Task: estimate the GFN1-xTB (tight binding) result for the neutral selenium vacancy in ordered W$_{0.5}$Mo$_{0.5}$S$_{1.5}$Se$_{0.5}$ (space group P3m1) (24 atoms/cell).
Answer: calculated largest gap near E$_{F}$ 0.449 eV and calculated energy gap between occupied and unoccupied states 0.449 eV